Formula	Space group	System	Functional	Result
TiAlO3	R-3	+1% biaxial strain in the (0001) plane	DFT (r2SCAN)	lowest optical phonon at the zone centre (negative if imaginary) -608.2 cm⁻¹
S1 Se2 Te1 Zr2	No. 156	-	rVV10	lowest optical phonon at the zone centre (negative if imaginary) 20.06 cm⁻¹
Sc2 Se3	No. 12	-	PET-OMat-S (machine-learned potential)	lowest optical phonon at the zone centre (negative if imaginary) 88.66 cm⁻¹; mean lattice thermal conductivity at 300 K 3.387 W/(m K); mean lattice thermal conductivity at 300 K with a single isotope of each element 3.426 W/(m K)
Al1 Ga4 P4 Sb1	No. 44	-	MACE-MPA-0 (machine-learned potential)	lowest optical phonon at the zone centre (negative if imaginary) 66.93 cm⁻¹
BaNi3Ag2	P6/mmm	on the lattice of BaPt3Ag2	MACE-MPA-0 (machine-learned potential)	lowest optical phonon at the zone centre (negative if imaginary) 39.88 cm⁻¹
Ba1 N4 Sn2 Sr1	No. 82	+1% uniaxial deformation along [110], cell otherwise fixed	DFT (PBEsol)	lowest optical phonon at the zone centre (negative if imaginary) 103.0 cm⁻¹
W2 Zr3	No. 139	-	PET-OMat-S (machine-learned potential)	lowest optical phonon at the zone centre (negative if imaginary) 61.27 cm⁻¹
MgSiO3	Ibam	-	hybrid DFT (HSE06)	lowest optical phonon at the zone centre (negative if imaginary) 29.67 cm⁻¹